## α-cristobalite SiO2(101) with 4.9 Q³ silanols/nm², O atom (in C2H8AlHfO3; bonded to H and Hf; accepting an H bond from O) of the adsorbed product of the step Hf-O-H* + AlMe3 → Hf-O-AlMe2* + CH4 (earlier: HfCl4 binds at O-H and loses Cl as HCl, then H2O replaces the grafted group's Cl with OH, releasing HCl (three times)), adsorbate coverage of 0.61 per nm²
r²SCAN ΔSCF on r²SCAN+rVV10 geometries results
remark: its lab check passed, but had no case like this; the product may have lower forms
O 1s binding energy (referenced to the vacuum level of the adsorbate-free surface, calibrated to one measured line): 537.94 eV
O 1s chemical shift referenced to the substrate's own O 1s line: -0.03 eV
O 1s CLS in the initial-state approximation, relative to the substrate peak: 0.02 eV
O 1s core-level shift from the substrate line (final-state part only): -0.05 eV

## InGaZnO4 (space group No. 10), W atom occupying an In lattice site next to a Zn-on-Ga antisite (WIn–ZnGa), row-type Ga/Zn order, net charge +2, at the In position surrounded by 6 O between 2.15 and 2.21 Å away
r2SCAN results
remark: such values missed their lab check, which had only other elements
initial-state Zn 2p core-level binding energy shift relative to the pristine crystal for an atom 1.8 Å from the defect center: 0.41 eV
initial-state Zn 2p core-level binding energy shift relative to the pristine crystal for an atom 2.9 Å from the defect center: 0.50 eV
initial-state In 3d core-level binding energy shift relative to the pristine crystal for an atom 3.4 Å from the defect center: 0.98 eV
initial-state In 3d core-level binding energy shift relative to the pristine crystal for an atom 3.8 Å from the defect center: 1.03 eV
initial-state Zn 2p core-level binding energy shift relative to the pristine crystal for an atom 4.1 Å from the defect center: 0.30 eV
initial-state Ga 2p core-level binding energy shift relative to the pristine crystal for an atom 4.6 Å from the defect center: 0.14 eV

## gas-phase dissociation SiMe(NCO)⁺ → SiMe + NCO⁺
ωB97M-V//ωB97X-D3(BJ) results
remark: not checked against measurements
0 K dissociation energy: 8.24 eV

## Si, substitutional Cl impurity (ClSi), charge +2, spin 1/2, about C2v symmetry, nucleus: Cl with 2 Si at 2.39 to 2.47 Å, part of the defect, 2.97 Å from the atom with the most spin
PBEsol on HSE06 geometries results
remark: another electronic state than HSE06's; the isotropic part lacks core polarization; in a test radical the isotropic part was over 25% off the all-electron value
a_iso(³⁵Cl): 73.2 MHz
axial part b of the chlorine-35 hyperfine interaction (where A∥ = a + 2b): -0.42 MHz

## elementary step CH2CHCO* + O* → CHCHCO* + OH* on Ru(0001)
RPBE//rev-vdW-DF2 results
remark: not checked against measurements
reaction energy E_rxn, non-interacting separate adsorbates: 0.37 eV

## carbon interstitial at the asymmetric Σ33 grain boundary (-2 -13 5)/(-3 -3 2) in body-centered cubic molybdenum, 33.6° misorientation, ML-potential energy ranking 24 of 76 (1 = lowest energy), solute loading 0.72 atoms per nm²
RPBE results
remark: not checked against measurements
segregation energy, E_seg = E(segregated) − E(most stable site in bulk Mo): -1.38 eV

## (110) surface of niobium carrying 3.3 F per nm² on the terrace, etch step *NbOF + *F → NbOF2(g) (the Nb is an adatom, and takes F from the terrace), periodic surface cell, 1.23 nm² in area
RPBE//r²SCAN+rVV10 results
remark: not checked against measurements; its electronic state is in doubt; the open-shell product is less sure; the product is barely a minimum
reaction energy of the product desorption step: 2.61 eV

## Ir(111)-supported Cu2 cluster, not reacted with the substrate
r²SCAN+rVV10 results
remark: this method missed its lab check
energy of the heaped or upright form less the flat-lying form: 2.32 eV

## clean (0001)-oriented α-Al2O3 surface, surface O atom (bonded to 3 Al, and to Ga of the adsorbate; level with the adsorbate-free surface's top heavy atom; one of 3 alike) beside reacted GaMe3 (split into CH3Ga (on O) and 2 × CH3 (on Al)), adsorbate coverage of 0.73 per nm²
r²SCAN+rVV10 results
remark: other products may be lower
shortest O-Al bond distance: 1.87 angstrom
longest O–Al bond length: 2.03 angstrom
bond length between surface O and adsorbate Ga: 1.96 angstrom

## 2-atom Cu cluster on bare Si0.5Ge0.5(100), with buckled dimers (p(2×2)), not reacted with the substrate
r²SCAN+rVV10 results
remark: this method missed its lab check; an atom lies within the surface
energy of the heaped or upright form less the flat-lying form: 0.10 eV

## monoclinic HfO2, B interstitial (B_{i}), spin state with total moment 1 μB for defect charge -2 and 0 μB for defect charge -3, metastable form of the defect at charge -3
r2SCAN results
remark: one charge is never the lowest (negative U); such barriers missed their lab check, and real ones can be far lower
classical electron capture barrier at charge -2 from the configuration coordinate diagram: 0.05 eV
ΔEb for e⁻ capture (Marcus), initial charge state -2: 0.05 eV

## clean Cu(111) surface, reaction [C6H4N3]* + HfCp(NMe2)3 → NMe2* + [C6H4N3]Hf(C5H5)(NMe2)2* (HfCp(NMe2)3 = (cyclopentadienyl)tris(dimethylamido)hafnium) at a full inhibitor layer of benzotriazole (bound by benzotriazole → C6H4N3* + ½ H2; 4.7 per nm²), 1.48 nm² of surface per supercell
rev-vdW-DF2//r²SCAN+rVV10 results
remark: not checked against measurements; a structure isn't fully relaxed; a surface atom is drawn up, over an unknown barrier; from a constrained structure, not a true saddle
transition-state level, with the zero of energy at the separated reactants: 6.32 eV
activation barrier from the adsorbed state: 6.88 eV

## AuAl2 (space group No. 225), F interstitial (F_{i}), HF and H2 partial pressures of 1 bar each, compound formation neglected
r²SCAN+rVV10 on rescaled r²SCAN geometries results
remark: not checked against measurements
log10 of the equilibrium concentration of dissolved F in atoms per host atom at 100 °C: -13.7
log10 of the equilibrium concentration of dissolved F in atoms per host atom at 400 °C: -9.1
log10 of the equilibrium concentration of dissolved F in atoms per host atom at 800 °C: -6.8

## the gas-phase dissociative ionization e⁻ + SiMe2I2 → SiMe2I + I⁺ + 2 e⁻
CCSD(T)//ωB97X-D3(BJ) results
remark: not checked against measurements
0 K thermochemical threshold energy: 13.49 eV

## gaseous C2F5⁺, singlet, cation of: pentafluoroethyl radical
ωB97X-D3(BJ) results
least positive Hirshfeld partial charge among the fluorine atoms: 0.00 e
maximum F partial atomic charge (Hirshfeld): 0.15 e
least positive Hirshfeld partial charge among the carbon atoms: 0.28 e
maximum C partial atomic charge (Hirshfeld): 0.42 e

## SiCl4 adsorbed on graphite(0001), molecularly adsorbed at 0.77 per nm²
r²SCAN+rVV10 results
closest-contact distance between adsorbate Cl and surface C atoms not bonded to each other: 3.48 angstrom
largest Δd(Si-Cl) on adsorption: 0.000 angstrom